formula; space group; theory; result
monoclinic YGeSiH4BrF2; No. 10; hybrid DFT (HSE06); "calculated min. direct gap 3.28 eV; calculated energy gap including spin-orbit interaction 3.28 eV"
orthorhombic NaPbMgInSe4; No. 74; r²SCANh; "calculated min. direct gap 1.25 eV; crystallographic density D_x 5.86 g/cm³; energy above the lowest-energy combination of other phases 49 meV/atom"
trigonal LaCu2BS4; No. 152; hybrid DFT (HSE06); calculated min. direct gap 2.27 eV
monoclinic silver magnesium fluoride (Ag2MgF8); No. 14; hybrid DFT (HSE06); calculated min. direct gap 3.56 eV